According to HSE06, a two-dimensional (2D) nanosheet of CdI₂ has a calculated band gap of 3.46 eV.